compound; space group; theory; result
Fr2Ti2O5; C2/m; r2SCAN+U; "rms displacement along one axis at 298 K (Fr) 0.120 Å; rms displacement along one axis at 298 K (Ti) 0.077 Å; rms displacement along one axis at 298 K (O) 0.109 Å"
kutnohorite CaMn(CO3)2; -; r2SCAN+U; "rms displacement along one axis at 298 K (Ca) 0.093 Å; rms displacement along one axis at 298 K (Mn) 0.089 Å; rms displacement along one axis at 298 K (C) 0.086 Å; rms displacement along one axis at 298 K (O) 0.108 Å"
trigonal calcium antimonide; #164; r2SCAN+rVV10; "rms displacement along one axis at 298 K (Ca) 0.138 Å; rms displacement along one axis at 298 K (Sb) 0.125 Å"
cubic Ba4SiP4; #218; r2SCAN+rVV10; "rms displacement along one axis at 298 K (Ba) 0.109 Å; rms displacement along one axis at 298 K (Si) 0.091 Å; rms displacement along one axis at 298 K (P) 0.106 Å"
rhombohedral RbScS2; #166; r²SCAN; "rms displacement along one axis at 298 K (Rb) 0.119 Å; rms displacement along one axis at 298 K (Sc) 0.088 Å; rms displacement along one axis at 298 K (S) 0.089 Å"
hexagonal Bi2Ge3O9; #176; r²SCAN; "rms displacement along one axis at 298 K (Bi) 0.091 Å; rms displacement along one axis at 298 K (Ge) 0.079 Å; rms displacement along one axis at 298 K (O) 0.126 Å"
orthorhombic potassium tritelluride; #62; r2SCAN+rVV10; "rms displacement along one axis at 298 K (K) 0.178 Å; rms displacement along one axis at 298 K (Te) 0.150 Å"
BaNiIrO6; P312; r2SCAN+U; "rms displacement along one axis at 298 K (Ba) 0.097 Å; rms displacement along one axis at 298 K (Ni) 0.073 Å; rms displacement along one axis at 298 K (Ir) 0.071 Å; rms displacement along one axis at 298 K (O) 0.097 Å"
B2H6; P21/c; r2SCAN+rVV10; "rms displacement along one axis at 298 K (B) 0.229 Å; rms displacement along one axis at 298 K (H) 0.302 Å"
Ca3ScRhO6; R-3c; r²SCAN; "rms displacement along one axis at 298 K (Ca) 0.078 Å; rms displacement along one axis at 298 K (Sc) 0.064 Å; rms displacement along one axis at 298 K (Rh) 0.055 Å; rms displacement along one axis at 298 K (O) 0.084 Å"
monoclinic Ti3SnO8; #3; r²SCAN; "rms displacement along one axis at 298 K (Ti) 0.064 Å; rms displacement along one axis at 298 K (Sn) 0.057 Å; rms displacement along one axis at 298 K (O) 0.071 Å"
trigonal CaZrRuO6; #163; r²SCAN; "rms displacement along one axis at 298 K (Ca) 0.093 Å; rms displacement along one axis at 298 K (Zr) 0.117 Å; rms displacement along one axis at 298 K (Ru) 0.084 Å; rms displacement along one axis at 298 K (O) 0.099 Å"
orthorhombic BaY2Te4; #63; r2SCAN+rVV10; "rms displacement along one axis at 298 K (Ba) 0.128 Å; rms displacement along one axis at 298 K (Y) 0.106 Å; rms displacement along one axis at 298 K (Te) 0.116 Å"
LiHoS2; R-3m; r²SCAN; "rms displacement along one axis at 298 K (Li) 0.190 Å; rms displacement along one axis at 298 K (Ho) 0.087 Å; rms displacement along one axis at 298 K (S) 0.089 Å"
hexagonal Cs2HfGe3O9; #176; r²SCAN; "rms displacement along one axis at 298 K (Cs) 0.126 Å; rms displacement along one axis at 298 K (Hf) 0.072 Å; rms displacement along one axis at 298 K (Ge) 0.074 Å; rms displacement along one axis at 298 K (O) 0.118 Å"
Zn3(AsO4)2·4H2O; P-1; r²SCAN; "rms displacement along one axis at 298 K (Zn) 0.102 Å; rms displacement along one axis at 298 K (H) 0.173 Å; rms displacement along one axis at 298 K (As) 0.085 Å; rms displacement along one axis at 298 K (O) 0.113 Å"
HgPdP2O7; C2/c; r²SCAN; "rms displacement along one axis at 298 K (Hg) 0.120 Å; rms displacement along one axis at 298 K (Pd) 0.098 Å; rms displacement along one axis at 298 K (P) 0.097 Å; rms displacement along one axis at 298 K (O) 0.132 Å"
BaAl4O7; Pnma; r²SCAN; "rms displacement along one axis at 298 K (Ba) 0.126 Å; rms displacement along one axis at 298 K (Al) 0.076 Å; rms displacement along one axis at 298 K (O) 0.101 Å"
orthorhombic Gd3InO6; #36; r²SCAN; "rms displacement along one axis at 298 K (Gd) 0.067 Å; rms displacement along one axis at 298 K (In) 0.080 Å; rms displacement along one axis at 298 K (O) 0.082 Å"
monoclinic Ba3Sc2Bi4; #12; r2SCAN+rVV10; "rms displacement along one axis at 298 K (Ba) 0.126 Å; rms displacement along one axis at 298 K (Sc) 0.117 Å; rms displacement along one axis at 298 K (Bi) 0.119 Å"
triclinic C8H20Cu3N2O14P4; #2; r2SCAN+rVV10; "rms displacement along one axis at 298 K (N) 0.137 Å; rms displacement along one axis at 298 K (H) 0.206 Å; rms displacement along one axis at 298 K (Cu) 0.103 Å; rms displacement along one axis at 298 K (C) 0.138 Å; rms displacement along one axis at 298 K (P) 0.098 Å; rms displacement along one axis at 298 K (O) 0.121 Å"
TbH2Br; R-3m; r2SCAN+rVV10; "rms displacement along one axis at 298 K (Tb) 0.080 Å; rms displacement along one axis at 298 K (H) 0.151 Å; rms displacement along one axis at 298 K (Br) 0.098 Å"
Hf2Te; C2/m; r²SCAN; "rms displacement along one axis at 298 K (Hf) 0.075 Å; rms displacement along one axis at 298 K (Te) 0.079 Å"
monoclinic NbS2Br2; #12; r2SCAN+rVV10; "rms displacement along one axis at 298 K (Nb) 0.092 Å; rms displacement along one axis at 298 K (S) 0.118 Å; rms displacement along one axis at 298 K (Br) 0.113 Å"